Computed values

With PBEsol+DMFT, we obtain for TiS (space group P63/mmc) a maximum PM-phase persistent d-shell moment of 0.211 μ_B, a largest instantaneous d-shell magnetic moment of 1.621 μ_B and a m*/m_band of 1.291.
Calculations on Hf2MnB2(101) surface (space group P4/mbm, #127) (5.8-Å-thick slab) with PBEsol+DMFT yield a maximum PM-phase persistent d-shell moment of 3.090 μ_B and a largest instantaneous d-shell magnetic moment of 3.366 μ_B.
With PBEsol+DMFT, we obtain for CuHgF5 (space group P-1, #2) a maximum PM-phase persistent d-shell moment of 1.836 μ_B and a largest instantaneous d-shell magnetic moment of 1.875 μ_B.
With PBEsol+DMFT, we obtain for TaVB2 (space group Pm, #6) a maximum PM-phase persistent d-shell moment of 0.039 μ_B, a largest instantaneous d-shell magnetic moment of 1.752 μ_B and a m*/m_band of 1.123.
With PBEsol+DMFT, we obtain for Ti substituting for Cu (Ti(Cu)) in stannite Cu2CdSnSe4 (1 of 10 replaced) a maximum PM-phase persistent d-shell moment of 1.848 μ_B and a largest instantaneous d-shell magnetic moment of 2.143 μ_B.
Calculations on WNi2(10-10) surface (space group P6/mmm, #191) (3.5-Å-thick slab) with PBEsol+DMFT yield a maximum PM-phase persistent d-shell moment of 0.311 μ_B, a largest instantaneous d-shell magnetic moment of 1.052 μ_B and a m*/m_band of 1.714.
Calculations on LuFe4B (space group P6/mmm, #191) with PBEsol+DMFT yield a maximum PM-phase persistent d-shell moment of 1.659 μ_B and a largest instantaneous d-shell magnetic moment of 2.294 μ_B.
Calculations on a neutral Ni monovacancy (V(Ni)) (site 3 of 3) in PtNi3O6 (space group R3, #146) (calculated in a cell of 40 atoms) with PBEsol+DMFT yield a maximum PM-phase persistent d-shell moment of 1.743 μ_B and a largest instantaneous d-shell magnetic moment of 1.845 μ_B.
Calculations on NaCaCrH6 (space group F-43m, #216) with PBEsol+DMFT yield a maximum PM-phase persistent d-shell moment of 3.233 μ_B and a largest instantaneous d-shell magnetic moment of 3.413 μ_B.
With PBEsol+DMFT, we obtain for VSe (space group Cmcm, #63) a maximum PM-phase persistent d-shell moment of 2.896 μ_B and a largest instantaneous d-shell magnetic moment of 3.046 μ_B.
With PBEsol+DMFT, we obtain for CoPt3 (space group Pm-3m, #221) a maximum PM-phase persistent d-shell moment of 1.675 μ_B and a largest instantaneous d-shell magnetic moment of 1.952 μ_B.
Calculations on V3Cr2Al2 (space group R-3m, #166) with PBEsol+DMFT yield a maximum PM-phase persistent d-shell moment of 1.126 μ_B, a largest instantaneous d-shell magnetic moment of 2.360 μ_B and a m*/m_band of 1.924.